Calculations on P substituting for S (site 2 of 3) in InGaS3 in P61 (1 in 18) with DFT-PBEsol yield a net magnetic moment of the simulation cell (spin only) of 1 Bohr magnetons and a maximum local spin moment of 0.359 Bohr magnetons.
With mTASK, we obtain for neutral interstitial Li (Li_{i}) in monazite-type calcium selenate (periodic cell with 24 atoms) a net magnetic moment of the simulation cell (spin only) of 1 Bohr magnetons and a maximum local spin moment of 0.339 Bohr magnetons.
With DFT (LDA), we obtain for a neutral S-on-As antisite (S_{As}) in KAsS3 in P21, No. 4 (periodic cell with 30 atoms) a net magnetic moment of the simulation cell (spin only) of 1 Bohr magnetons and a maximum local spin moment of 0.200 Bohr magnetons.
Calculations on a W substitutional on Ta (W_{Ta}) in barium lutetium tantalate in Fm-3m, No. 225 (on 1 of 4 sublattice sites) with DFT-r2SCAN yield a net magnetic moment of the simulation cell (spin only) of 1 Bohr magnetons and a maximum local spin moment of 0.469 Bohr magnetons.
With r2SCAN+rVV10, we obtain for a neutral vacancy on the Na sublattice (V_{Na}) (site 1 of 3) in sodium sulfite in P-3, No. 147 (periodic cell with 36 atoms) a net magnetic moment of the simulation cell (spin only) of 1 Bohr magnetons and a maximum local spin moment of 0.034 Bohr magnetons.
With SCAN+rVV10, we obtain for a neutral vacancy on the Br sublattice (V_{Br}) (6-fold site) in K4GaBr5 in I4, No. 79 (periodic cell with 30 atoms) a net magnetic moment of the simulation cell (spin only) of 1 Bohr magnetons and a maximum local spin moment of 0.168 Bohr magnetons.
With DFT-PBEsol, we obtain for a Pd substitutional on Ag (Pd_{Ag}) in Ca2AgO6I in R3, No. 146 (on 1 of 4 sublattice sites) a net magnetic moment of the simulation cell (spin only) of 0.999 Bohr magnetons and a maximum local spin moment of 0.705 Bohr magnetons.
Calculations on Mn substituting for Mg (site 1 of 2) in Mg3Sc4Se8 in C2/m (1 in 6) with HISS yield a net magnetic moment of the simulation cell (spin only) of 3.944 Bohr magnetons and a maximum local spin moment of 4.582 Bohr magnetons.